Calculated properties

Ga2STe2 [Imm2], (100) surface, t_film = 6.2 Å by HSEsol+SOC → ionization potential 6.0 eV